DFT results

formula	case	functional	remark	relaxation volume (charge +1, Fermi level at the valence band top) [Å³]	relaxation volume (charge +1, Fermi level at the conduction band bottom) [Å³]
monoclinic hafnium oxide	lutetium atom occupying a hafnium lattice site next to a titanium atom occupying a hafnium lattice site, in its lowest form at each charge	HSEsol	not checked against measurements	-1.2	0.6